Calculated properties

| Formula | Symmetry | System | Method | Remark | Result |
|---|---|---|---|---|---|
| amorphous oxide with a metal composition of In:Ga:Zn = 4:2:3 | - | In atom (with a share of the trapped electrons; neighbours O at 2.13, 2.23, 2.26, 2.26 and 2.31 Å; nearest metal In at 2.75 Å; 2.09 Å from the defect) at an O vacancy holding one H (charge -1; as H on metal; the missing O was bonded to 3 In; nearest metals In at 1.4 Å, In at 2.1 Å, In at 2.3 Å, Zn at 2.9 Å and Zn at 3.3 Å) | LAK on r2SCAN geometries | such values missed their lab check, which had only other elements; a learned potential made the glass; it may ionize in a larger cell; metals trap two of the electrons, and in HSE06 such forms are almost never as stable as charge +1 | ¹¹⁵In nuclear quadrupole coupling constant (C_Q) 189 MHz; quadrupole asymmetry parameter η 0.43 |
| substrate-free ZrO$_2$ film with a thickness of 6 cation layers, cut parallel to the (001) plane of the polar Pca21 crystal | - | c as the polar axis, 1×2 supercell of area 53 Å², positive and negative faces capped with 2 OH⁻ and 2 H⁺ respectively, 1 Zr replaced by Si in the cation layer nearest the positive face | LDA on r2SCAN+rVV10 geometries | not checked against measurements | silicon doping energy ΔE for film + SiO2 (α-cristobalite) → doped film + ZrO$_2$ (monoclinic) -0.011 eV per Si |
| otherwise H-covered Si(001)-2×1 with rebonded SB steps | - | reaction GeH3* + H* → GeH2* + H2(g) (elimination from an adsorbed fragment; the group's H leaves with the other site's H, and its Ge atom bonds to that site) at two neighbouring rebonded atoms at a step's foot (Si-GeH3 and Si-H), 4.73 nm² cell | HSE06-D3(BJ)//r2SCAN+rVV10 | not checked against measurements | reaction energy ΔE$_r$ to the isolated products 1.12 eV; ΔE$_{rxn}$ (adsorbed products, before desorption) 1.04 eV; energy of desorption of the gaseous product 0.09 eV |
| N$_2$H$_3$ + H⁻ channel of DEA to gaseous N$_2$H$_4$ | - | parent molecule: hydrazine | B2GP-PLYP-D3(BJ)//ωB97X-D3(BJ) | not checked against measurements | 0 K thermochemical threshold energy 2.85 eV |
| amorphous oxide with a metal composition of In:Ga:Zn = 4:1:1 | - | metal with a share of the trapped electrons at an O vacancy (charge 0) | HSE06 ΔSCF on r2SCAN geometries | not checked against measurements; a learned potential made the glass; some sites may ionize in a larger cell; some sites aren't minima in HSE06; some sites include a lasting rearrangement of the glass | mean shift in In 3d core-electron binding energy (ΔCEBE) across 16 sites where the atom is indium, measured from that element's average in the defect-free film -0.37 eV; minimum In 3d core-level binding-energy shift over 16 In sites (relative to the In mean in the defect-free film) -0.64 eV; In 3d chemical shift with respect to the average In 3d binding energy in the defect-free film, highest of 16 sites where that atom is indium 0.03 eV; site-to-site variation (1σ) in the In 3d core-level shift across the 16 sites where the atom in question is In 0.23 eV; mean shift in In 3d core-electron binding energy (ΔCEBE) across the 11 sites whose first coordination shell is 4 O, measured from the In average in the defect-free film -0.43 eV; mean shift in In 3d core-electron binding energy (ΔCEBE) across the 3 sites whose first coordination shell is 5 O, measured from the In average in the defect-free film -0.24 eV |
| bixbyite indium(III) oxide | Ia$\bar{3}$ | Cu$_{i}$, net charge +1 e | DFT-PBEsol | rough, as an atom is too loosely held to be harmonic | on-site spring constant k$_{min}$ of copper in the most compliant direction 3.8 eV/Å²; on-site force constant of Cu along the intermediate principal axis 3.8 eV/Å²; maximum principal value of the onsite force-constant tensor Φ$_{ii}$ of the copper atom 6.6 eV/Å² |
| amorphous In-Ga oxide (In:Ga = 1:1) | - | In atom (with a share of the trapped electrons; neighbours O at 2.08, 2.14 and 2.16 Å; nearest metal In at 2.73 Å; 2.53 Å from the defect) at interstitial H (charge -1; as a hydroxyl; nearest metals Ga at 2.3 Å, In at 2.5 Å, In at 2.8 Å, In at 3.1 Å and In at 3.4 Å) | DFT-r2SCAN | a learned potential made the glass; metals trap two of the electrons, and in HSE06 such forms are almost never as stable as charge +1; includes a lasting rearrangement of the glass | change in s-orbital occupation in the atomic sphere relative to the same atom in the defect-free structure 0.19 |
| the aqueous cleavage of the Si-N bond of Si(NH2)2F-NHSiH3 (a cluster model of silicon nitride) by HF2⁻ | - | no further explicit waters, etchant at 1 mol/L, associative path | ωB97M-V/C-PCM//B3LYP-D4 | this method missed its lab check; with so few waters the separated reactants lie too high, so the etchant seems too reactive | Gibbs free energy of association of the separated reactants into the reactant complex at 25 °C 13.6 kJ mol⁻¹; ΔG of TS1 for Si-F bond formation at 25 °C with respect to the separate reactants 31.4 kJ mol⁻¹; G(first intermediate, adduct) − G(separated reactants) at 25 °C 6.7 kJ mol⁻¹; free energy of the hydrogen-transfer transition state TS2 with respect to the isolated reactants at 25 °C 34.6 kJ mol⁻¹; ΔG(IM2) relative to isolated reactants (adduct, T = 25 °C) 17.8 kJ mol⁻¹; Gibbs free energy of TS3 (Si-N bond cleavage) relative to the separated reactants at 25 °C 31.0 kJ mol⁻¹ |
| gaseous TaI4 | - | name: tantalum tetraiodide | binary-encounter-Bethe (BEB) theory on Hartree-Fock orbitals with an ωB97M-V threshold | not checked against measurements; its ionization threshold is unsure; Hartree-Fock's electronic state may differ from DFT's | σ$_{ion}$ (total, electron impact, 50 eV) 24.2 Å²; σ$_{ion}$ (total, electron impact, 70 eV) 23.9 Å²; σ$_{ion}$ (total, electron impact, 100 eV) 21.9 Å²; σ$_{ion}$ (total, electron impact, 200 eV) 16.0 Å²; σ$_{ion}$ (total, electron impact, 500 eV) 8.85 Å²; σ$_{ion}$ (total, electron impact, 1000 eV) 5.23 Å² |
| W on Pd's site in amorphous Pd78Cu6Si16 | - | mean over sites | PBEsol on r2SCAN geometries | not checked against measurements; a learned potential made the glass; some hops differ from the host atom's; sites were chosen for an easy hop of the host's atom | energy gained on bringing a Pd vacancy from far away to a neighbouring site -0.17 eV |
| amorphous SiO2 with 4.1 OH per nm² | - | (1-ethyl-1,4-cyclohexadiene)(ethylbenzene)ruthenium adsorbed, 1.45 nm² cell | transition-state theory on optB88-vdW//r2SCAN+rVV10 | not checked against measurements; one patch of a glass that a learned potential made; the reference surface relaxed to a lower form; the slab has a lower form | Arrhenius activation energy of molecular desorption at 250 °C 1.40 eV; log10(k$_{des}$/s⁻¹) for molecular desorption at 150 °C 2.0; log10(k$_{des}$/s⁻¹) for molecular desorption at 250 °C 5.2; log10(k$_{des}$/s⁻¹) for molecular desorption at 350 °C 7.4; log10(k$_{des}$/s⁻¹) for molecular desorption at 450 °C 8.9 |
| Sc + Lu system (two neutral atoms in free space) | - | lowest state found, referenced to the free atoms | scalar-relativistic PBE0 | not checked against measurements | pair interaction energy at an interatomic distance of 2.2 Å 0.165 eV; pair interaction energy at an interatomic distance of 2.4 Å -0.652 eV |
| loss of one H atom from adsorbed CH$_3$N(CH$_2$)CH$_2$CH$_2$N(CH$_3$)CH$_3$ to the Al/Ni-terminated NiAl(110) surface, leaving CH$_3$N(CH)CH$_2$CH$_2$N(CH$_3$)CH$_3$* and H* | - | - | optB88-vdW//rev-vdW-DF2 | not checked against measurements | energy of reaction with all species adsorbed separately 0.22 eV |
| Si–N bond rupture in the Si(OSiH$_3$)$_2$(NH$_2$)-NHSiH$_3$ cluster model of silicon oxynitride on acid hydrolysis by H$_3$O⁺ in aqueous medium | - | extra explicit waters: 3, etchant: 1 M, mechanism: associative | ωB97M-V/SMD//B3LYP-D4 | this method missed its lab check | electronic energy of the reactant complex relative to the isolated reactants -71.0 kJ mol⁻¹; ΔE$_{elec}$ of TS1 (Si-O formation) vs. separated reactants -61.8 kJ mol⁻¹; electronic energy of intermediate 1 (adduct) referenced to the infinitely separated reactants -81.5 kJ mol⁻¹; TS2 electronic energy (H transfer, vs. free reactants) -64.6 kJ mol⁻¹; electronic energy of the adduct intermediate IM2 with respect to the separated reactants -75.2 kJ mol⁻¹; electronic energy ΔE of the third TS (transfer of H) measured from the isolated reactants -66.4 kJ mol⁻¹ |
| monoclinic arsenic selenide | P2$_1$/c | Al$_{As}$, Wyckoff position 4e, coordinated by 3 Se at 2.42 Å on average | DD-RSH-CAM | - | nearest-neighbour distance d$_{NN}$ of Al (neighbour: Se), charge 0 2.36 Å; displacement of Al from the lattice site in charge state 0 0.53 Å; nearest-neighbour distance d$_{NN}$ of Al (neighbour: Se), charge -2 2.37 Å; displacement of Al from the lattice site in charge state -2 0.25 Å |
| CN on the (111) surface of platinum | - | - | r2SCAN+rVV10//rev-vdW-DF2 | the same calculation in rev-vdW-DF2 missed its lab check | reaction energy to form it from the gases CH$_4$, NH$_3$ and H$_2$ 2.73 eV |
| gaseous NF2Cl | - | name: chlorodifluoroamine | binary-encounter-Bethe (BEB) theory on Hartree-Fock orbitals with an ωB97M-V threshold | not checked against measurements | σ$_{ion}$ (total, electron impact, 15 eV) 0.285 Å²; σ$_{ion}$ (total, electron impact, 20 eV) 1.17 Å²; σ$_{ion}$ (total, electron impact, 30 eV) 3.05 Å²; σ$_{ion}$ (total, electron impact, 50 eV) 5.11 Å²; σ$_{ion}$ (total, electron impact, 70 eV) 5.91 Å²; σ$_{ion}$ (total, electron impact, 100 eV) 6.19 Å² |
| SiI3N(CH3)2 adsorbed on Si-terminated ZrSi2(021) (axes c < a < b) | - | - | r2SCAN+rVV10//rev-vdW-DF2 | the same calculation in rev-vdW-DF2 missed its lab check on binding energies; some starts fell apart, so it may be short-lived | harmonic Gibbs free energy of adsorption at 10 Pa and 200 °C 0.45 eV; harmonic Gibbs free energy of adsorption at 10 Pa and 300 °C 0.74 eV; harmonic Gibbs free energy of adsorption at 10 Pa and 400 °C 1.03 eV |
| Si + Ni system (two neutral atoms in free space) | - | lowest-energy state found, ratio of the interatomic potential to the unscreened nuclear repulsion | scalar-relativistic r2SCAN | not checked against measurements | Coulomb screening function at an internuclear distance of 0.2 Å 0.265; Coulomb screening function at an internuclear distance of 0.25 Å 0.210; Coulomb screening function at an internuclear distance of 0.3 Å 0.165; Coulomb screening function at an internuclear distance of 0.35 Å 0.130; Coulomb screening function at an internuclear distance of 0.4 Å 0.104; Coulomb screening function at an internuclear distance of 0.45 Å 0.0834 |
| Σ5 (310)[001] symmetric tilt coincidence-site-lattice boundary in CsCl-type IrAl with S occupying the Ir site | - | 1 solute atom per 0.85 nm² | DFT-r2SCAN | not checked against measurements; a lower, rearranged form isn't counted | Rice-Wang change in cleavage work per impurity atom (negative when embrittling), impurity at its minimum-energy site on either cleaved surface -2.11 eV; change in ideal work of separation per area, solute in its most stable free-surface site on either side -0.40 J/m^2; free-surface segregation energy ΔE$_{seg}$^FS in IrAl, relative to the solute on a substitutional bulk site, for the most stable site on either fracture surface (negative = segregation favored) -4.23 eV |
| the gas-phase reaction GaMe2(NEt2) → GaMe(NEt2) + Me | - | - | r2SCAN-D4//PBE0-D3(BJ) | not checked against measurements | ΔH$_{diss}$(298 K) of the bond 295.1 kJ mol⁻¹ |
| clean Si(001)-2×1, strained by −1.5% in its plane | - | reaction As (adatom) + Si (top layer) → As (top layer) + Si (adatom) (an adatom's exchange into the top layer), 2.29 nm² cell | transition-state theory on rev-vdW-DF2//r2SCAN+rVV10 | not checked against measurements | log10(k/s⁻¹) at 400 °C 6.5; log10(k/s⁻¹) at 600 °C 8.0; log10(k/s⁻¹) at 800 °C 9.0; log10(k/s⁻¹) at 1000 °C 9.6 |
| amorphous Ga-Zn oxide (Ga:Zn = 2:1) | - | O atom (neighbours Ga at 1.84 Å (which has 4 O), Ga at 1.84 Å (3 O), Zn at 2.24 Å (6 O); 3.64 Å from the defect) at an O vacancy (charge +1; the missing O was bonded to 2 Ga and 1 Zn; nearest metals Zn at 1.9 Å, Ga at 2.1 Å, Ga at 2.3 Å, Ga at 3.5 Å and Zn at 3.8 Å) | LAK on r2SCAN geometries | not checked against measurements; a learned potential made the glass; this form is never the stable one in HSE06 | one-third of the trace of the ¹⁷O hyperfine tensor -29.5 MHz; principal value of A(¹⁷O) with the smallest magnitude -18.1 MHz; ¹⁷O hyperfine coupling A$_{yy}$ (intermediate-magnitude principal value) -18.8 MHz; largest-magnitude ¹⁷O A-tensor principal component -51.6 MHz |
| breakup of the free negative ion FeH(CO)⁻ into Fe(CO) and H⁻ fragments | - | - | ωB97M-V//ωB97X-D3(BJ) | not checked against measurements; spin-contaminated; a ground state's spin is unsure | D(0 K) 3.36 eV |
| La5Ru3Al2 | I213 | r2SCAN structure | PBEsol + Boltzmann transport with a constant mean free path | the same calculation in r2SCAN missed its lab check | apparent carrier conc. n$_{Hall}$ at 295 K (from magnitude of avg. R$_H$) 1.51 ×10²² cm⁻³; ratio of Hall mobility to mean free path (in nm) at 295 K 1.25 cm²/Vs |
| AlI$_3$* ⟶ AlI$_2$* + I* at the Al-terminated (110) facet of γ-phase TiAl | - | - | optB88-vdW//rev-vdW-DF2 | the same calculation in rev-vdW-DF2 missed its lab check; it probably has a faster way to split; no saddle was found on the path; a reactant or product has no intact minimum | highest energy on the proposed pathway, relative to the vapour-phase reactant -2.27 eV |
| the aqueous conversion of [AlF3(OH)]⁻ (tetrahedral, singlet) to [AlF3(OH)(H2O)]⁻ (trigonal bipyramidal, singlet) | - | balanced by liquid water | LC-ωPBE-D3(BJ)/SMD//B3LYP-D4 with no outer waters | not checked against measurements | ΔG° at 25 °C 29.4 kJ mol⁻¹ |
| polar orthorhombic (Pca21) HfO2 with Al on 6.25% of the cation sites and Nb on 6.25% of the cation sites | - | (001) film at -2% biaxial strain, one quasi-random Hf28Al2Nb2O64 cell | DFT (LDA) | not checked against measurements | lattice parameter a 5.075 Å; unit-cell edge b 4.842 Å; c-axis lattice parameter 5.045 Å |
| sinoite (disilicon dinitride oxide) | - | F$_{O}$–V$_{Si}$ complex, spin-1/2 center with charge -2 and roughly C1 symmetry | PBEsol on HSE06 geometries | - | net spin magnetization summed over all F sites 0.00 electrons; net spin magnetization summed over all N sites 0.95 electrons; net spin magnetization summed over all O sites 0.01 electrons; net spin magnetization summed over all Si sites 0.04 electrons |
| P21/c-ZrO$_2$ | - | relaxed lattice, no epitaxial constraint | DFT-r2SCAN | - | shortest edge length of the pseudo-cubic unit cell 5.156 Å; pseudocubic lattice parameter b$_{pc}$, with a$_{pc}$ ≤ b$_{pc}$ ≤ c$_{pc}$ 5.220 Å; longest cell edge in the pseudocubic setting 5.337 Å |
| CoSi2 | Fm-3m | randomly placed B atoms on Si sites, 2.9 per 100 lattice sites, or 4% of the Si sites | DFT-PBEsol | - | density ρ 5.11 g/cm^3; relative volume difference from the pristine crystal with the same number of sites (uncertain by 0.5 percentage points or more) -1.7 % |
| P + Ru system (two neutral atoms in free space) | - | lowest-energy state found, classical scattering from the repulsive branch, P incident on Ru at rest, as a function of laboratory energy | scalar-relativistic r2SCAN | not checked against measurements | nuclear contribution to the stopping cross section at 131 eV 170 eV Å²; nuclear contribution to the stopping cross section at 392 eV 322 eV Å²; nuclear contribution to the stopping cross section at 1306 eV 545 eV Å²; nuclear contribution to the stopping cross section at 3919 eV 789 eV Å² |